[GFN1-xTB (tight binding)] GaAl3P3As (R3m): volume = 22 Å³/atom